DFT results

CsTcCl6 in R-3m, Ba_Cs, sublattice concentration 1/4 | optB88-vdW (remark: doubtful: the average over energy may be far from the value at the Fermi level itself, and can even change the other way) | electronic DOS in a window of about ±0.4 eV centered on the Fermi energy 0.866 states/eV per atom
L12 Ni3Ge in Pm-3m, Pb substituting for Ge, 1 in 8 | LDA | electronic DOS in a window of about ±0.4 eV centered on the Fermi energy 0.738 states/eV per atom
Pt2Si3 in P6_3/mmc, Na_Si (6-fold site), sublattice concentration 1/18 | HSEsol | electronic DOS in a window of about ±0.4 eV centered on the Fermi energy 0.244 states/eV per atom
VMnGaC in P-3m1 | r²SCAN | electronic DOS in a window of about ±0.4 eV centered on the Fermi energy 0.463 states/eV per atom | electron spin polarization in an energy window around EF -22.68 % | max. atomic spin moment ms 2.522 μB
CsFe2P2 in I4/mmm | WC | electronic DOS in a window of about ±0.4 eV centered on the Fermi energy 0.880 states/eV per atom
molybdenum mononitride (MoN) in P6_3/mmc, As_Mo (site 1 of 2), sublattice concentration 1/16 | r²SCAN | electronic DOS in a window of about ±0.4 eV centered on the Fermi energy 0.364 states/eV per atom
YV6Sn6 in P6/mmm, Bi_Sn (6-fold site), sublattice concentration 1/18 | vdW-DF2 | electronic DOS in a window of about ±0.4 eV centered on the Fermi energy 0.676 states/eV per atom
Zr3Cu4Ge2 in P31m, Pt_Cu (9-fold site), sublattice concentration 1/12 | MS-PBEl | electronic DOS in a window of about ±0.4 eV centered on the Fermi energy 0.396 states/eV per atom
BaZnGa in P6_3/mmc, Sr_Ba, sublattice concentration 1/8 | vdW-DF2 | electronic DOS in a window of about ±0.4 eV centered on the Fermi energy 0.841 states/eV per atom
YAlSi2 in P-3m1, V_Y^0, 32 atoms/cell | r²SCAN (remark: doubtful) | electronic DOS in a window of about ±0.4 eV centered on the Fermi energy 0.221 states/eV per atom
ditungsten boride (W2B) in I4/mcm, Fe_W, 25% Fe doping | LDA | electronic DOS in a window of about ±0.4 eV centered on the Fermi energy 0.671 states/eV per atom | electron spin polarization in an energy window around EF -13.56 % | total magnetization of the cell 0.506 μB | max. atomic spin moment ms 0.516 μB
Ti3Se2 in I4/mmm, Te_Se, sublattice concentration 1/10 | rVV10 | electronic DOS in a window of about ±0.4 eV centered on the Fermi energy 0.723 states/eV per atom